- layer of atomic N on the Rh(111) surface, 10.6 × 10¹⁴ N atoms/cm²: BEEF-vdW on rescaled rev-vdW-DF2 geometries (remark: the same calculation in rev-vdW-DF2 missed its lab check on pure metals; metastable, as a structure with two adatoms bonded lies lower) mean adsorption energy per N atom (N taken from gaseous NH3 minus 3/2 H2, negative if exothermic) 1.26 eV